Relaxed structures from a DFT study of Cl substituting for Si at the coincidence interface of C54 TiSi2(001) with bcc Ta(110)

They can include metastable forms and reference structures, such as a clean host or a free molecule. Learned potentials proposed many of the starting structures, and made any amorphous part.

A periodic cell (ClSi71Ta60Ti36), relaxed in r2SCAN with the first 33 atoms held:
168
Lattice="7.1153 4.1324 0 -7.2 12.3972 0 -0.6965 -0.1469 22.2986" pbc="T T T"
Ta 2.035 4.507 18.835
Ta 0.564 1.54 19.219
Ta -2.115 6.433 19.221
Ta 0.659 7.025 19.24
Ta 3.507 7.469 19.218
Ta -0.79 9.544 19.167
Ta -2.353 11.867 19.162
Ta -3.794 14.383 19.241
Ta -1.022 14.981 19.207
Ta -0.773 4.052 19.287
Ta 4.842 4.965 19.277
Ta -3.633 8.828 19.296
Ta 0.491 12.584 19.294
Ta 2.095 10.055 19.424
Ta -5.242 11.346 19.424
Si 4.44 3.232 21.324
Si -0.367 5.791 21.334
Si -2.848 10.268 21.32
Si -0.292 11.151 21.319
Si 2.057 1.671 21.457
Si -0.278 2.968 21.527
Ti 2.036 4.512 21.451
Si 4.355 6.055 21.519
Si -3.042 7.256 21.472
Si 2.013 7.353 21.452
Si -0.079 14.169 21.454
Ti -0.282 0.277 21.595
Ti -2.762 4.611 21.595
Ti -0.439 8.493 21.567
Ti -2.695 12.928 21.564
Ti -5.122 8.642 21.68
Si 1.973 9.988 21.915
Si -5.097 11.433 21.916
Si 3.972 4.005 1.303
Si 1.481 5.327 1.292
Ti -0.864 6.711 1.312
Ti -0.879 15.024 1.306
Ti 1.567 2.584 1.399
Si -0.783 3.949 1.367
Si 6.231 5.363 1.366
Ti 3.882 6.748 1.388
Si 1.531 8.117 1.372
Si -0.933 9.451 1.359
Si -0.81 12.28 1.351
Si -3.275 13.623 1.373
Si -3.207 8.132 1.469
Si 3.904 9.456 1.514
Ti -3.162 10.851 1.522
Ti 1.422 10.885 1.512
Si -5.639 12.278 1.516
Si 1.46 13.609 1.458
Ti -0.862 2.591 3.541
Ti 3.893 2.628 3.513
Si 1.554 4.017 3.516
Si 6.305 4.002 3.493
Si -0.856 5.314 3.47
Si 3.828 5.322 3.491
Ti 1.507 6.715 3.492
Si -0.834 8.116 3.495
Ti -0.885 10.877 3.518
Si -0.932 13.632 3.472
Si 1.49 1.243 3.585
Ti -3.243 6.737 3.58
Si 3.92 8.103 3.585
Si 1.465 9.436 3.559
Si -3.292 9.475 3.605
Ti -5.633 10.87 3.589
Si -3.254 12.305 3.56
Si 1.523 12.281 3.574
Si -2.003 5.855 5.547
Ti 5.069 4.696 5.629
Si 0.307 7.389 5.621
Si 0.327 10.205 5.649
Si -6.889 11.61 5.636
Ti 0.278 12.954 5.632
Si -2.074 14.3 5.603
Si 0.365 1.954 5.714
Si 2.657 3.287 5.676
Ti 0.304 4.66 5.694
Si 2.707 6.087 5.661
Si 5.011 7.37 5.729
Ti -2.062 8.799 5.687
Ti 2.688 8.804 5.71
Si -4.408 10.212 5.716
Si 2.591 11.537 5.652
Si -2.13 11.574 5.665
Ti -4.476 12.945 5.688
Si 5.118 3.25 7.655
Ti 0.208 8.827 7.747
Si 0.26 14.381 7.661
Si 2.747 1.94 7.826
Ti 2.564 4.706 7.821
Si 5.067 6.034 7.823
Si 0.341 6.072 7.77
Cl -2.111 7.591 7.767
Ti -4.275 8.777 7.78
Si 2.56 10.174 7.8
Si -1.95 10.406 7.825
Si 0.301 11.589 7.795
Ti -2.076 12.987 7.844
Ti 0.345 0.535 7.865
Si 0.201 3.264 7.918
Si 2.575 7.412 7.877
Si -4.467 11.57 7.86
Ti -2.148 4.665 7.987
Si 3.999 3.867 9.597
Si -5.687 9.6 9.569
Ti 1.454 2.314 9.946
Si 2.961 8.949 9.925
Ti 1.557 11.064 9.932
Ti -0.898 14.974 9.859
Ti 3.853 6.571 9.988
Ti 0.895 7.101 9.956
Ti -3.138 11.075 9.96
Si 6.096 5.186 10.104
Si -5.654 12.043 10.127
Si -0.656 12.358 10.074
Si -3.241 13.764 10.137
Si -1.513 6.05 10.209
Si -0.508 9.374 10.235
Si -0.831 3.752 10.251
Si 1.924 4.758 10.483
Si -3.627 8.627 10.468
Ta 4.189 3.52 12.096
Ta -5.821 9.79 12.088
Ta -2.786 4.807 12.25
Ta -1.413 7.83 12.191
Ta 1.437 8.59 12.204
Ta -1.435 2.365 12.339
Ta -0.014 5.451 12.3
Ta -0.157 10.96 12.269
Ta -7.236 12.303 12.301
Ta -4.414 12.839 12.262
Ta -1.62 13.402 12.292
Ta -4.327 7.226 12.437
Ta 1.383 3.035 12.488
Ta 2.79 6.085 12.497
Ta -2.96 10.248 12.474
Ta 0.637 1.381 14.649
Ta -0.754 3.943 14.642
Ta 2.102 4.481 14.643
Ta 4.924 5.009 14.591
Ta -2.173 6.414 14.593
Ta 0.662 7.016 14.603
Ta -0.815 9.436 14.612
Ta -5.146 11.306 14.596
Ta -2.282 11.915 14.638
Ta 0.585 12.46 14.59
Ta -3.698 14.366 14.57
Ta -0.877 14.92 14.597
Ta 3.553 7.577 14.654
Ta -3.695 8.862 14.667
Ta 2.02 9.983 14.657
Ta -1.491 2.417 16.939
Ta 1.321 2.905 16.868
Ta 4.201 3.495 16.877
Ta -2.9 4.933 16.921
Ta -0.082 5.491 16.897
Ta 2.823 6.074 16.867
Ta -1.499 7.938 16.897
Ta 1.351 8.557 16.93
Ta -3.016 10.389 16.917
Ta -0.118 10.993 16.916
Ta -7.292 12.31 16.899
Ta -4.456 12.825 16.928
Ta -1.604 13.436 16.881
Ta -4.394 7.385 16.974
Ta -5.847 9.852 16.956

A periodic cell (ClSi71Ta60Ti36), relaxed in r2SCAN with the first 33 atoms held:
168
Lattice="7.1153 4.1324 0 -7.2 12.3972 0 -0.6965 -0.1469 22.2986" pbc="T T T"
Ta 2.035 4.507 18.835
Ta 0.564 1.54 19.219
Ta -2.115 6.433 19.221
Ta 0.659 7.025 19.24
Ta 3.507 7.469 19.218
Ta -0.79 9.544 19.167
Ta -2.353 11.867 19.162
Ta -3.794 14.383 19.241
Ta -1.022 14.981 19.207
Ta -0.773 4.052 19.287
Ta 4.842 4.965 19.277
Ta -3.633 8.828 19.296
Ta 0.491 12.584 19.294
Ta 2.095 10.055 19.424
Ta -5.242 11.346 19.424
Si 4.44 3.232 21.324
Si -0.367 5.791 21.334
Si -2.848 10.268 21.32
Si -0.292 11.151 21.319
Si 2.057 1.671 21.457
Si -0.278 2.968 21.527
Ti 2.036 4.512 21.451
Si 4.355 6.055 21.519
Si -3.042 7.256 21.472
Si 2.013 7.353 21.452
Si -0.079 14.169 21.454
Ti -0.282 0.277 21.595
Ti -2.762 4.611 21.595
Ti -0.439 8.493 21.567
Ti -2.695 12.928 21.564
Ti -5.122 8.642 21.68
Si 1.973 9.988 21.915
Si -5.097 11.433 21.916
Si 3.978 3.98 1.292
Si 1.487 5.309 1.29
Ti -0.86 6.695 1.326
Ti -0.874 15.001 1.306
Ti 1.573 2.56 1.39
Si -0.778 3.946 1.37
Si 6.239 5.351 1.361
Ti 3.886 6.733 1.386
Si 1.533 8.103 1.37
Si -0.926 9.435 1.37
Si -0.802 12.259 1.351
Si -3.271 13.591 1.378
Si -3.204 8.117 1.471
Si 3.905 9.441 1.508
Ti -3.159 10.831 1.523
Ti 1.428 10.865 1.519
Si -5.638 12.254 1.515
Si 1.463 13.585 1.468
Ti -0.835 2.576 3.53
Ti 3.932 2.599 3.503
Si 1.582 3.99 3.493
Si 6.337 3.974 3.484
Si -0.878 5.306 3.506
Si 3.863 5.3 3.477
Ti 1.527 6.69 3.482
Si -0.816 8.096 3.512
Ti -0.849 10.852 3.532
Si -0.89 13.602 3.481
Si 1.529 1.22 3.577
Ti -3.223 6.708 3.572
Si 3.93 8.089 3.575
Si -3.252 9.44 3.618
Si 1.493 9.409 3.569
Ti -5.591 10.845 3.593
Si -3.2 12.266 3.575
Si 1.566 12.251 3.589
Si 2.686 3.241 5.642
Ti 0.347 4.612 5.649
Ti 5.092 4.647 5.609
Si 2.742 6.03 5.619
Si 0.331 7.383 5.635
Si -6.859 11.574 5.628
Ti 0.322 12.915 5.65
Si -2.046 14.249 5.604
Si 0.389 1.907 5.692
Si -2.073 3.226 5.684
Si -1.985 5.983 5.662
Si -4.421 7.396 5.688
Ti -2.005 8.768 5.708
Ti 2.716 8.769 5.721
Si -4.366 10.172 5.727
Si 0.389 10.189 5.671
Si -2.081 11.508 5.708
Ti -4.444 12.896 5.679
Si 5.145 3.213 7.646
Si 0.244 6.026 7.69
Si -1.979 7.258 7.722
Si 0.299 14.359 7.662
Ti 0.383 0.496 7.846
Si 2.798 1.9 7.783
Ti 2.589 4.659 7.773
Si 5.102 5.996 7.779
Si 2.578 7.292 7.823
Ti -4.237 8.758 7.834
Ti 0.397 8.838 7.799
Si 2.829 10.251 7.846
Si 0.357 11.555 7.818
Si 0.273 3.226 7.877
Ti -2.107 4.563 7.892
Si -1.893 10.19 7.897
Si -4.426 11.534 7.864
Ti -2.03 12.93 7.854
Si 4.009 3.865 9.569
Si -5.713 9.571 9.592
Si 2.712 8.759 9.82
Ti 1.548 2.256 9.901
Ti 3.874 6.554 9.943
Ti 0.711 7.019 9.908
Ti -0.88 14.983 9.854
Ti 1.608 11.04 9.988
Ti -3.09 11.079 9.963
Si 6.108 5.205 10.081
Si -5.634 12.018 10.134
Si -0.652 12.351 10.086
Si -3.192 13.765 10.128
Si -0.665 3.66 10.171
Si -0.568 9.457 10.193
Si 1.883 4.748 10.435
Si -3.695 8.693 10.542
Cl -1.674 6.371 10.556
Ta 4.124 3.546 12.072
Ta -5.869 9.867 12.114
Ta -2.953 4.876 12.169
Ta 1.323 8.612 12.197
Ta -1.502 2.428 12.297
Ta -0.078 5.499 12.293
Ta -1.49 8.004 12.315
Ta -0.217 10.998 12.292
Ta -7.278 12.357 12.289
Ta -4.454 12.913 12.26
Ta -1.643 13.448 12.3
Ta 1.293 3.071 12.412
Ta 2.725 6.131 12.441
Ta -4.45 7.344 12.548
Ta -3.038 10.361 12.516
Ta 0.592 1.44 14.628
Ta -0.805 3.989 14.602
Ta 2.051 4.517 14.608
Ta 4.871 5.056 14.556
Ta -2.242 6.442 14.6
Ta 0.603 7.039 14.583
Ta 3.493 7.606 14.614
Ta -5.196 11.372 14.613
Ta 0.537 12.511 14.618
Ta -3.744 14.429 14.564
Ta -0.92 14.975 14.598
Ta -3.728 8.927 14.708
Ta -0.85 9.493 14.66
Ta 1.973 10.002 14.687
Ta -2.323 11.978 14.662
Ta 2.794 6.092 16.85
Ta -1.514 2.445 16.919
Ta 1.293 2.937 16.86
Ta 4.174 3.529 16.866
Ta -2.927 4.942 16.911
Ta -0.111 5.503 16.883
Ta -1.528 7.949 16.914
Ta 1.324 8.559 16.927
Ta -3.039 10.421 16.934
Ta -0.138 11.014 16.935
Ta -7.319 12.344 16.894
Ta -4.482 12.861 16.926
Ta -1.62 13.469 16.887
Ta -4.417 7.401 16.99
Ta -5.868 9.885 16.971

A periodic cell (ClSi71Ta60Ti36), relaxed in r2SCAN with the first 33 atoms held:
168
Lattice="7.1153 4.1324 0 -7.2 12.3972 0 -0.6965 -0.1469 22.2986" pbc="T T T"
Ta 2.035 4.507 18.835
Ta 0.564 1.54 19.219
Ta -2.115 6.433 19.221
Ta 0.659 7.025 19.24
Ta 3.507 7.469 19.218
Ta -0.79 9.544 19.167
Ta -2.353 11.867 19.162
Ta -3.794 14.383 19.241
Ta -1.022 14.981 19.207
Ta -0.773 4.052 19.287
Ta 4.842 4.965 19.277
Ta -3.633 8.828 19.296
Ta 0.491 12.584 19.294
Ta 2.095 10.055 19.424
Ta -5.242 11.346 19.424
Si 4.44 3.232 21.324
Si -0.367 5.791 21.334
Si -2.848 10.268 21.32
Si -0.292 11.151 21.319
Si 2.057 1.671 21.457
Si -0.278 2.968 21.527
Ti 2.036 4.512 21.451
Si 4.355 6.055 21.519
Si -3.042 7.256 21.472
Si 2.013 7.353 21.452
Si -0.079 14.169 21.454
Ti -0.282 0.277 21.595
Ti -2.762 4.611 21.595
Ti -0.439 8.493 21.567
Ti -2.695 12.928 21.564
Ti -5.122 8.642 21.68
Si 1.973 9.988 21.915
Si -5.097 11.433 21.916
Si 3.972 4.002 1.303
Si 1.479 5.325 1.294
Ti -0.868 6.706 1.328
Si -0.809 12.276 1.349
Ti -0.879 15.018 1.308
Ti 1.568 2.579 1.395
Si -0.781 3.964 1.382
Si 6.231 5.366 1.365
Ti 3.881 6.747 1.391
Si 1.527 8.113 1.373
Si -0.935 9.445 1.36
Si -3.274 13.616 1.375
Si -3.214 8.122 1.482
Si 3.9 9.455 1.516
Ti -3.166 10.842 1.527
Ti 1.42 10.879 1.514
Si -5.641 12.273 1.514
Si 1.459 13.597 1.464
Ti -0.861 2.595 3.542
Ti 3.9 2.621 3.512
Si 1.557 4.011 3.509
Si 6.308 3.997 3.491
Si -0.903 5.322 3.527
Si 3.83 5.324 3.494
Ti 1.505 6.711 3.492
Si -0.842 8.12 3.51
Ti -0.878 10.872 3.514
Si -0.92 13.623 3.476
Si 1.494 1.24 3.581
Ti -3.236 6.72 3.596
Si 3.915 8.107 3.586
Si 1.469 9.43 3.559
Si -3.275 9.459 3.629
Ti -5.624 10.863 3.586
Si -3.248 12.293 3.559
Si 1.542 12.265 3.588
Ti 5.071 4.684 5.621
Si 0.295 7.403 5.626
Si 0.336 10.205 5.644
Si -6.887 11.596 5.633
Ti 0.284 12.938 5.645
Si -2.075 14.281 5.603
Si 0.361 1.945 5.706
Si -2.097 3.269 5.703
Si 2.662 3.282 5.668
Ti 0.327 4.651 5.678
Si -1.995 6.018 5.74
Si 2.711 6.08 5.658
Si -4.466 7.408 5.686
Ti -2.042 8.765 5.733
Ti 2.671 8.794 5.713
Si -4.413 10.208 5.711
Si -2.109 11.555 5.671
Ti -4.474 12.94 5.681
Si 5.123 3.233 7.641
Si 0.248 6.125 7.705
Si 0.272 14.371 7.674
Si 2.732 1.938 7.821
Ti 2.538 4.707 7.814
Si 5.051 6.037 7.796
Ti -4.265 8.789 7.801
Ti 0.296 8.856 7.756
Si 2.72 10.229 7.826
Si -2.015 10.32 7.763
Si -4.484 11.574 7.845
Si 0.286 11.559 7.788
Ti -2.099 12.975 7.843
Ti 0.335 0.53 7.852
Si 0.207 3.258 7.897
Si -2.078 7.248 7.941
Si 2.58 7.402 7.866
Ti -2.142 4.617 7.954
Si 4.007 3.873 9.57
Si -5.674 9.585 9.589
Ti 1.423 2.306 9.942
Ti 0.962 7.006 9.915
Si 3.049 8.959 9.913
Ti 1.536 11.079 9.924
Ti -0.917 14.966 9.855
Ti 3.843 6.555 9.984
Ti -3.189 11.116 9.958
Si 6.09 5.195 10.087
Si -5.69 12.034 10.129
Si -0.662 12.399 10.081
Si -3.265 13.787 10.139
Si -0.873 3.82 10.196
Si -1.704 6.166 10.198
Cl -0.151 9.16 10.251
Si -3.547 8.602 10.403
Si 1.942 4.724 10.491
Ta 4.176 3.534 12.083
Ta -5.865 9.788 12.097
Ta -0.039 5.506 12.248
Ta -1.443 7.907 12.18
Ta 1.5 8.541 12.203
Ta -0.203 10.931 12.24
Ta -1.43 2.394 12.309
Ta -2.797 4.833 12.261
Ta -7.263 12.314 12.297
Ta -4.451 12.854 12.255
Ta -1.648 13.391 12.303
Ta -4.348 7.247 12.397
Ta 1.367 3.056 12.49
Ta 2.79 6.084 12.49
Ta -3.052 10.288 12.478
Ta 0.625 1.392 14.643
Ta -0.752 3.964 14.624
Ta 2.091 4.5 14.638
Ta 4.918 5.02 14.584
Ta -2.181 6.428 14.593
Ta 0.654 7.024 14.585
Ta -0.819 9.45 14.596
Ta 2.028 9.99 14.645
Ta -5.165 11.31 14.599
Ta -2.293 11.911 14.636
Ta 0.56 12.452 14.578
Ta -3.714 14.378 14.57
Ta -0.892 14.926 14.594
Ta 3.552 7.583 14.653
Ta -3.706 8.856 14.657
Ta -1.493 2.425 16.932
Ta 1.316 2.914 16.863
Ta 4.197 3.498 16.875
Ta -2.9 4.938 16.917
Ta -0.082 5.501 16.89
Ta 2.821 6.077 16.865
Ta -1.501 7.945 16.888
Ta 1.349 8.558 16.923
Ta -3.023 10.393 16.913
Ta -0.122 10.992 16.907
Ta -7.296 12.311 16.896
Ta -4.466 12.828 16.927
Ta -1.611 13.434 16.878
Ta -4.394 7.385 16.965
Ta -5.855 9.848 16.95

A periodic cell (ClSi71Ta60Ti36), relaxed in r2SCAN with the first 33 atoms held:
168
Lattice="7.1153 4.1324 0 -7.2 12.3972 0 -0.6965 -0.1469 22.2986" pbc="T T T"
Ta 2.035 4.507 18.835
Ta 0.564 1.54 19.219
Ta -2.115 6.433 19.221
Ta 0.659 7.025 19.24
Ta 3.507 7.469 19.218
Ta -0.79 9.544 19.167
Ta -2.353 11.867 19.162
Ta -3.794 14.383 19.241
Ta -1.022 14.981 19.207
Ta -0.773 4.052 19.287
Ta 4.842 4.965 19.277
Ta -3.633 8.828 19.296
Ta 0.491 12.584 19.294
Ta 2.095 10.055 19.424
Ta -5.242 11.346 19.424
Si 4.44 3.232 21.324
Si -0.367 5.791 21.334
Si -2.848 10.268 21.32
Si -0.292 11.151 21.319
Si 2.057 1.671 21.457
Si -0.278 2.968 21.527
Ti 2.036 4.512 21.451
Si 4.355 6.055 21.519
Si -3.042 7.256 21.472
Si 2.013 7.353 21.452
Si -0.079 14.169 21.454
Ti -0.282 0.277 21.595
Ti -2.762 4.611 21.595
Ti -0.439 8.493 21.567
Ti -2.695 12.928 21.564
Ti -5.122 8.642 21.68
Si 1.973 9.988 21.915
Si -5.097 11.433 21.916
Si 3.973 4.014 1.301
Si 1.479 5.33 1.293
Ti -0.867 6.712 1.333
Si -0.808 12.281 1.345
Ti -0.876 15.029 1.303
Ti 1.57 2.583 1.391
Si -0.782 3.97 1.383
Si 6.233 5.377 1.362
Ti 3.883 6.755 1.391
Si 1.53 8.113 1.373
Si -0.936 9.444 1.358
Si -3.273 13.638 1.356
Si -3.21 8.121 1.483
Si 3.899 9.46 1.521
Ti -3.159 10.837 1.512
Ti 1.421 10.88 1.518
Si -5.643 12.278 1.51
Si 1.457 13.599 1.464
Ti -0.865 2.603 3.546
Ti 3.894 2.632 3.504
Si 1.556 4.018 3.496
Si 6.301 4.01 3.485
Si -0.913 5.333 3.527
Si 3.826 5.331 3.494
Ti 1.497 6.714 3.496
Si -0.849 8.131 3.522
Ti -0.867 10.877 3.503
Si -3.296 12.326 3.492
Si -0.926 13.637 3.469
Si 1.486 1.249 3.576
Ti -3.241 6.726 3.61
Si 3.912 8.11 3.592
Si 1.475 9.422 3.56
Si -3.268 9.457 3.628
Ti -5.622 10.868 3.583
Si 1.558 12.273 3.592
Si -2.14 11.7 5.496
Ti 0.322 4.641 5.647
Ti 5.063 4.688 5.626
Si 0.288 7.433 5.629
Si 0.382 10.228 5.638
Si -6.889 11.616 5.619
Ti 0.268 12.953 5.63
Si -2.073 14.337 5.612
Si 0.362 1.95 5.713
Si 2.649 3.283 5.661
Si 2.706 6.079 5.653
Si -4.455 7.418 5.713
Si 5.011 7.403 5.716
Ti 2.678 8.8 5.726
Si -4.405 10.233 5.694
Ti -4.46 12.949 5.668
Si -1.989 6.021 5.756
Ti -2.038 8.801 5.779
Si 0.255 6.09 7.641
Si 5.104 3.246 7.659
Si 0.515 11.679 7.748
Si 0.233 14.394 7.659
Si 2.741 1.934 7.823
Ti 2.53 4.699 7.813
Si 5.032 6.03 7.811
Ti -4.182 8.825 7.808
Ti 0.281 8.897 7.771
Si 2.745 10.228 7.838
Ti -2.074 12.912 7.821
Ti 0.32 0.529 7.856
Si 0.193 3.264 7.902
Si 2.547 7.375 7.87
Cl -1.952 10.224 7.902
Si -4.614 11.622 7.857
Ti -2.158 4.614 7.989
Si -2.009 7.192 8.055
Si 3.965 3.85 9.589
Si -5.68 9.575 9.562
Ti -0.915 14.973 9.849
Ti 1.43 2.302 9.942
Ti 0.745 7.02 9.876
Si 2.804 8.863 9.922
Ti -3.192 11.039 9.872
Ti 1.515 11.056 9.927
Ti 3.813 6.547 9.991
Si 6.066 5.193 10.089
Si -5.658 12.029 10.135
Si -0.663 12.385 10.108
Si -3.241 13.727 10.11
Si -0.882 3.834 10.215
Si -1.826 6.179 10.322
Si -3.551 8.561 10.42
Si -0.344 9.309 10.371
Si 1.893 4.746 10.474
Ta 4.195 3.534 12.089
Ta -5.799 9.8 12.081
Ta -2.845 4.776 12.245
Ta 1.435 8.522 12.236
Ta -1.433 2.374 12.309
Ta -0.053 5.459 12.273
Ta -1.412 7.867 12.271
Ta -0.13 10.972 12.3
Ta -7.235 12.312 12.287
Ta -4.406 12.845 12.253
Ta -1.618 13.428 12.296
Ta -4.307 7.217 12.408
Ta -2.94 10.276 12.414
Ta 1.377 3.037 12.487
Ta 2.779 6.052 12.494
Ta 0.635 1.382 14.643
Ta -0.759 3.938 14.63
Ta 2.096 4.475 14.636
Ta 4.927 5.011 14.586
Ta -2.185 6.405 14.612
Ta 0.65 7.002 14.607
Ta -0.803 9.445 14.631
Ta -5.137 11.308 14.582
Ta -2.281 11.914 14.625
Ta 0.597 12.475 14.596
Ta -3.696 14.366 14.565
Ta -0.871 14.931 14.594
Ta 3.544 7.569 14.65
Ta -3.683 8.87 14.651
Ta 2.026 9.995 14.665
Ta -1.492 2.415 16.931
Ta 1.322 2.903 16.865
Ta 4.201 3.493 16.875
Ta -2.903 4.928 16.924
Ta -0.087 5.486 16.896
Ta 2.821 6.068 16.862
Ta -1.498 7.939 16.9
Ta 1.352 8.557 16.936
Ta -3.014 10.392 16.91
Ta -0.115 10.997 16.916
Ta -7.292 12.31 16.895
Ta -4.455 12.825 16.923
Ta -1.603 13.438 16.878
Ta -4.389 7.391 16.969
Ta -5.841 9.855 16.951

A periodic cell (ClSi71Ta60Ti36), relaxed in r2SCAN with the first 33 atoms held:
168
Lattice="7.1153 4.1324 0 -7.2 12.3972 0 -0.6965 -0.1469 22.2986" pbc="T T T"
Ta 2.035 4.507 18.835
Ta 0.564 1.54 19.219
Ta -2.115 6.433 19.221
Ta 0.659 7.025 19.24
Ta 3.507 7.469 19.218
Ta -0.79 9.544 19.167
Ta -2.353 11.867 19.162
Ta -3.794 14.383 19.241
Ta -1.022 14.981 19.207
Ta -0.773 4.052 19.287
Ta 4.842 4.965 19.277
Ta -3.633 8.828 19.296
Ta 0.491 12.584 19.294
Ta 2.095 10.055 19.424
Ta -5.242 11.346 19.424
Si 4.44 3.232 21.324
Si -0.367 5.791 21.334
Si -2.848 10.268 21.32
Si -0.292 11.151 21.319
Si 2.057 1.671 21.457
Si -0.278 2.968 21.527
Ti 2.036 4.512 21.451
Si 4.355 6.055 21.519
Si -3.042 7.256 21.472
Si 2.013 7.353 21.452
Si -0.079 14.169 21.454
Ti -0.282 0.277 21.595
Ti -2.762 4.611 21.595
Ti -0.439 8.493 21.567
Ti -2.695 12.928 21.564
Ti -5.122 8.642 21.68
Si 1.973 9.988 21.915
Si -5.097 11.433 21.916
Si 3.975 3.991 1.299
Si 1.478 5.316 1.293
Ti -0.869 6.697 1.319
Si -0.936 9.462 1.345
Ti -0.876 15.015 1.308
Ti 1.569 2.576 1.402
Si -0.778 3.957 1.385
Si 6.233 5.36 1.37
Ti 3.879 6.74 1.392
Si 1.523 8.111 1.373
Si -0.807 12.277 1.351
Si -3.272 13.607 1.382
Si -3.217 8.122 1.478
Si 3.898 9.447 1.514
Ti -3.166 10.842 1.532
Ti 1.423 10.878 1.514
Si -5.639 12.266 1.515
Si 1.463 13.597 1.464
Ti 3.907 2.614 3.518
Si 1.56 4.005 3.527
Si 6.322 3.989 3.494
Si -0.894 5.319 3.536
Si 3.852 5.307 3.488
Ti 1.519 6.702 3.479
Si -0.887 8.132 3.458
Ti -0.872 10.875 3.52
Si -0.915 13.619 3.477
Si 1.514 1.224 3.582
Ti -0.852 2.592 3.55
Ti -3.226 6.713 3.59
Si 3.932 8.101 3.584
Si 1.478 9.434 3.56
Si -3.26 9.45 3.635
Ti -5.612 10.857 3.592
Si -3.224 12.283 3.582
Si 1.549 12.266 3.582
Si 0.274 7.541 5.473
Ti 5.084 4.672 5.624
Si 2.778 6.069 5.624
Si -6.878 11.577 5.644
Ti 0.298 12.938 5.64
Si -2.064 14.267 5.609
Si 0.382 1.916 5.694
Si -2.088 3.266 5.717
Si 2.675 3.268 5.679
Ti 0.345 4.668 5.718
Si -1.998 6.042 5.72
Si -4.444 7.413 5.671
Ti 2.673 8.771 5.705
Si -4.389 10.205 5.716
Si 0.356 10.235 5.659
Si -2.102 11.523 5.707
Ti -4.462 12.928 5.701
Ti -2.011 8.767 5.761
Si 5.159 3.215 7.642
Ti 0.365 8.83 7.739
Si 0.297 14.342 7.691
Si 2.748 1.915 7.849
Ti 2.513 4.694 7.798
Cl 0.308 5.952 7.824
Si 5.052 6.006 7.812
Si 2.725 7.426 7.845
Ti -4.315 8.779 7.79
Si 2.724 10.23 7.801
Si 0.31 11.573 7.796
Ti 0.348 0.5 7.866
Si 0.196 3.097 7.887
Si -1.923 10.218 7.892
Si -4.455 11.544 7.867
Ti -2.07 12.946 7.856
Ti -2.084 4.658 7.965
Si -2.227 7.341 8.005
Si 3.976 3.837 9.549
Si -5.659 9.567 9.626
Ti 0.826 7.066 9.898
Si 2.897 8.896 9.892
Ti 1.536 11.038 9.932
Ti -0.909 14.976 9.861
Ti 1.432 2.314 9.971
Ti 3.822 6.544 9.978
Ti -3.119 11.062 9.963
Si 6.058 5.193 10.1
Si -5.648 12.027 10.135
Si -0.663 12.359 10.069
Si -3.26 13.751 10.131
Si -0.924 3.852 10.219
Si -0.558 9.383 10.167
Si -1.79 6.227 10.253
Si -3.49 8.538 10.329
Si 1.948 4.742 10.534
Ta 4.177 3.562 12.068
Ta -5.866 9.819 12.117
Ta -2.87 4.839 12.225
Ta -0.075 5.506 12.235
Ta -1.438 7.903 12.217
Ta 1.374 8.594 12.167
Ta -1.456 2.41 12.306
Ta -0.188 10.966 12.252
Ta -7.253 12.336 12.293
Ta -4.439 12.869 12.266
Ta -1.64 13.417 12.284
Ta -4.35 7.285 12.385
Ta 1.357 3.067 12.512
Ta 2.754 6.129 12.498
Ta -3.018 10.264 12.452
Ta 0.611 1.404 14.648
Ta -0.775 3.973 14.619
Ta 2.076 4.512 14.641
Ta 4.901 5.036 14.577
Ta -2.205 6.432 14.589
Ta 0.628 7.034 14.581
Ta 3.531 7.605 14.645
Ta -3.72 8.882 14.646
Ta -0.835 9.463 14.608
Ta 1.998 10.007 14.626
Ta -5.17 11.33 14.6
Ta -2.307 11.933 14.632
Ta 0.556 12.473 14.59
Ta -3.718 14.395 14.566
Ta -0.899 14.943 14.591
Ta -1.501 2.431 16.929
Ta 1.308 2.921 16.866
Ta 4.191 3.508 16.873
Ta -2.914 4.942 16.913
Ta -0.096 5.502 16.89
Ta 2.807 6.085 16.863
Ta -1.51 7.948 16.89
Ta 1.339 8.566 16.92
Ta -3.028 10.4 16.911
Ta -0.128 11.002 16.912
Ta -7.306 12.322 16.898
Ta -4.469 12.837 16.925
Ta -1.617 13.447 16.878
Ta -4.404 7.392 16.964
Ta -5.859 9.861 16.954
